r2SCAN meta-GGA predicts that Sc5In3 (space group P63/mcm) has an electric field gradient V_zz at In of 14.9 ×10²¹ V/m², an EFG asymmetry parameter η at the In site of 0.39, an unsigned quadrupole coupling constant (QCC) of In of 277 MHz and a maximum indium nuclear quadrupole resonance (NQR) frequency of 45.6 MHz. r2SCAN meta-GGA gives LiBe4P3 (space group R-3m) an electric field gradient V_zz at Li of -0.011 ×10²¹ V/m², an EFG asymmetry parameter η at the Li site of 0.00, an unsigned quadrupole coupling constant (QCC) of Li of 0.010 MHz and a maximum lithium nuclear quadrupole resonance (NQR) frequency of 0.005 MHz.